Computed values

Q: What does PBEsol + spin-orbit coupling give for Ir2B3 (P63/mmc)?
A: The ħω_p,a is 4.9 eV and the ω<sub>p</sub> (E ∥ c) is 1.4 eV.

Q: What does PBEsol + spin-orbit coupling give for TiNiIrZn (I-4m2, No. 119)?
A: The intraband plasma frequency Ω<sub>p</sub> is 4.5 eV, the root-mean-square Fermi velocity is 0.52 ×10⁶ m/s, the ħω_ln is 18 meV, the root-mean-square phonon energy ħω_2 weighted by electron–phonon coupling is 22 meV, the λ⟨(ħω)²⟩ is 110 meV² and the phonon energy at which the cumulative electron-phonon coupling λ(ω) reaches half its total is 19 meV.

Q: What does r2SCAN give for La<sub>2</sub>Ru<sub>2</sub>Zn<sub>3</sub> (C2/m, No. 12)?
A: The intraband plasma frequency Ω<sub>p</sub> is 2.8 eV, the root-mean-square Fermi velocity is 0.33 ×10⁶ m/s, the electronic density of states N(E<sub>F</sub>) for both spin directions is 0.57 per eV per atom, the electron-phonon coupling strength is 0.71, the λ<sub>tr</sub> is 0.65 and the phonon energy ħω where cumulative λ<sub>tr</sub>(ω) reaches λ<sub>tr</sub>/2 is 9.1 meV.

Task: estimate the r2SCAN result for Zr5Si3N (P63/mcm).
Answer: intraband plasma frequency Ω<sub>p</sub> 2.7 eV, root-mean-square Fermi velocity 0.38 ×10⁶ m/s, electronic density of states N(E<sub>F</sub>) for both spin directions 0.32 per eV per atom, electron-phonon coupling strength 0.45, λ<sub>tr</sub> 0.45 and phonon energy ħω where cumulative λ<sub>tr</sub>(ω) reaches λ<sub>tr</sub>/2 16 meV

Q: What does r2SCAN give for CaCu<sub>4</sub>P<sub>2</sub> (P4<sub>2</sub>/mnm, No. 136)?
A: The intraband plasma frequency Ω<sub>p</sub> is 3.1 eV, the root-mean-square Fermi velocity is 0.56 ×10⁶ m/s, the electronic density of states N(E<sub>F</sub>) for both spin directions is 0.17 per eV per atom, the electron-phonon coupling strength is 0.13, the λ<sub>tr</sub> is 0.15 and the phonon energy ħω where cumulative λ<sub>tr</sub>(ω) reaches λ<sub>tr</sub>/2 is 19 meV.

Task: estimate the r2SCAN result for antiperovskite Lu3InN (Pm-3m).
Answer: intraband plasma frequency Ω<sub>p</sub> 3.4 eV, root-mean-square Fermi velocity 0.49 ×10⁶ m/s, ħω_ln 17 meV, root-mean-square phonon energy ħω_2 weighted by electron–phonon coupling 26 meV, λ⟨(ħω)²⟩ 150 meV² and phonon energy at which the cumulative electron-phonon coupling λ(ω) reaches half its total 15 meV

Task: estimate the PBEsol + spin-orbit coupling result for SrAuAl<sub>6</sub> (P4/mmm, No. 123).
Answer: intraband plasma frequency Ω<sub>p</sub> 4.2 eV, root-mean-square Fermi velocity 0.76 ×10⁶ m/s, ħω_ln 18 meV, root-mean-square phonon energy ħω_2 weighted by electron–phonon coupling 26 meV, λ⟨(ħω)²⟩ 170 meV² and phonon energy at which the cumulative electron-phonon coupling λ(ω) reaches half its total 24 meV

Task: estimate the r2SCAN result for Y<sub>2</sub>NiZn (P2<sub>1</sub>/m, No. 11).
Answer: intraband plasma frequency Ω<sub>p</sub> 3.0 eV, root-mean-square Fermi velocity 0.29 ×10⁶ m/s, electronic density of states N(E<sub>F</sub>) for both spin directions 0.88 per eV per atom, electron-phonon coupling strength 0.55, λ<sub>tr</sub> 0.55 and phonon energy ħω where cumulative λ<sub>tr</sub>(ω) reaches λ<sub>tr</sub>/2 13 meV

Task: estimate the r2SCAN result for Y<sub>4</sub>Sb<sub>3</sub>Te (Pmmm, No. 47).
Answer: intraband plasma frequency Ω<sub>p</sub> 3.5 eV, root-mean-square Fermi velocity 0.75 ×10⁶ m/s, ħω_ln 15 meV, root-mean-square phonon energy ħω_2 weighted by electron–phonon coupling 16 meV, λ⟨(ħω)²⟩ 48 meV² and phonon energy at which the cumulative electron-phonon coupling λ(ω) reaches half its total 17 meV

Task: estimate the PBEsol + spin-orbit coupling result for LaAu<sub>2</sub>Si<sub>2</sub> (I4/mmm, No. 139).
Answer: ħω_p,a 4.7 eV and ω<sub>p</sub> (E ∥ c) 4.7 eV

Task: estimate the r2SCAN result for Nb<sub>5</sub>Pd<sub>4</sub>P<sub>4</sub> (I4/m, No. 87).
Answer: ħω_p,a 2.6 eV and ω<sub>p</sub> (E ∥ c) 2.7 eV

Q: What does r2SCAN give for D03 TaW<sub>3</sub>?
A: The intraband plasma frequency Ω<sub>p</sub> is 7.1 eV, the root-mean-square Fermi velocity is 0.90 ×10⁶ m/s, the electronic density of states N(E<sub>F</sub>) for both spin directions is 0.39 per eV per atom, the electron-phonon coupling strength is 0.20, the λ<sub>tr</sub> is 0.21 and the phonon energy ħω where cumulative λ<sub>tr</sub>(ω) reaches λ<sub>tr</sub>/2 is 20 meV.